Calculations on ScCrV2O6 (P1) with r2SCAN+U yield a rms displacement along one axis at 0 K (Sc) of 0.040 Å, a rms displacement along one axis at 0 K (Cr) of 0.036 Å, a rms displacement along one axis at 0 K (V) of 0.037 Å and a rms displacement along one axis at 0 K (O) of 0.052 Å.

With DFT-r2SCAN, we obtain for columbite-type MgNb2O6 a rms displacement along one axis at 0 K (Mg) of 0.051 Å, a rms displacement along one axis at 0 K (Nb) of 0.032 Å and a rms displacement along one axis at 0 K (O) of 0.054 Å.

With r2SCAN+U, we obtain for Ba4Fe2WMoO12 (#5) a rms displacement along one axis at 0 K (Ba) of 0.036 Å, a rms displacement along one axis at 0 K (Fe) of 0.041 Å, a rms displacement along one axis at 0 K (W) of 0.026 Å, a rms displacement along one axis at 0 K (Mo) of 0.031 Å and a rms displacement along one axis at 0 K (O) of 0.059 Å.

Calculations on La4Zr3O12 (#2) with DFT-r2SCAN yield a rms displacement along one axis at 0 K (La) of 0.032 Å, a rms displacement along one axis at 0 K (Zr) of 0.033 Å and a rms displacement along one axis at 0 K (O) of 0.057 Å.

With r2SCAN+rVV10, we obtain for Rb2TlBi (P21/m) a rms displacement along one axis at 0 K (Rb) of 0.059 Å, a rms displacement along one axis at 0 K (Tl) of 0.046 Å and a rms displacement along one axis at 0 K (Bi) of 0.044 Å.

With r2SCAN+U, we obtain for NaTiF4 (#60) a rms displacement along one axis at 0 K (Na) of 0.069 Å, a rms displacement along one axis at 0 K (Ti) of 0.042 Å and a rms displacement along one axis at 0 K (F) of 0.067 Å.

With DFT-r2SCAN, we obtain for Co5Ga3 (Cmmm) a rms displacement along one axis at 0 K (Co) of 0.040 Å and a rms displacement along one axis at 0 K (Ga) of 0.038 Å.

Calculations on Ba2InO3Br (#129) with DFT-r2SCAN yield a rms displacement along one axis at 0 K (Ba) of 0.038 Å, a rms displacement along one axis at 0 K (In) of 0.033 Å, a rms displacement along one axis at 0 K (O) of 0.068 Å and a rms displacement along one axis at 0 K (Br) of 0.048 Å.

Calculations on PdSiS3 (#12) with r2SCAN+rVV10 yield a rms displacement along one axis at 0 K (Pd) of 0.039 Å, a rms displacement along one axis at 0 K (Si) of 0.050 Å and a rms displacement along one axis at 0 K (S) of 0.052 Å.

Calculations on Ba2CuTeO6 (I4/mmm) with DFT-r2SCAN yield a rms displacement along one axis at 0 K (Ba) of 0.035 Å, a rms displacement along one axis at 0 K (Cu) of 0.041 Å, a rms displacement along one axis at 0 K (Te) of 0.028 Å and a rms displacement along one axis at 0 K (O) of 0.061 Å.

With DFT-r2SCAN, we obtain for YWN3 (#15) a rms displacement along one axis at 0 K (Y) of 0.037 Å, a rms displacement along one axis at 0 K (W) of 0.027 Å and a rms displacement along one axis at 0 K (N) of 0.057 Å.

With DFT-r2SCAN, we obtain for Zr4Zn2O (C2/m) a rms displacement along one axis at 0 K (Zr) of 0.037 Å, a rms displacement along one axis at 0 K (Zn) of 0.045 Å and a rms displacement along one axis at 0 K (O) of 0.055 Å.

With DFT-r2SCAN, we obtain for Co3Ga4 (#166) a rms displacement along one axis at 0 K (Co) of 0.040 Å and a rms displacement along one axis at 0 K (Ga) of 0.040 Å.

Calculations on Mg3Cr2Si3O12 (Ia-3d) with r2SCAN+U yield a rms displacement along one axis at 0 K (Mg) of 0.061 Å, a rms displacement along one axis at 0 K (Cr) of 0.035 Å, a rms displacement along one axis at 0 K (Si) of 0.039 Å and a rms displacement along one axis at 0 K (O) of 0.054 Å.

With DFT-r2SCAN, we obtain for Sc4Ge2O (#139) a rms displacement along one axis at 0 K (Sc) of 0.049 Å, a rms displacement along one axis at 0 K (Ge) of 0.042 Å and a rms displacement along one axis at 0 K (O) of 0.063 Å.

With DFT-r2SCAN, we obtain for K2(OH)Br (#11) a rms displacement along one axis at 0 K (K) of 0.066 Å, a rms displacement along one axis at 0 K (O) of 0.077 Å, a rms displacement along one axis at 0 K (H) of 0.158 Å and a rms displacement along one axis at 0 K (Br) of 0.057 Å.